Simulation summary

Al₄TeSe₂S in P3m1, No. 156 by SevenNet-l3i5+D3(BJ) (machine-learned potential) → C44 5.27 GPa
SnCu₂Co in Pmmn, No. 59 by PET-OMat-S (machine-learned potential) (remark: without LO-TO splitting) → highest Γ-point phonon frequency 234 cm-1
B₂NP in R3m, No. 160 by B3LYP → calculated bandgap 1.8 eV
GeSn2N4 in P21/m by AM05 → cell volume per atom 16 Å3/atom